crystal; space group; case; theory; DOS within ~0.2 eV of EF [states/eV per atom]
VWSi4; Cmmm; (010) surface, 11.7 Å film; r2SCAN; 0.540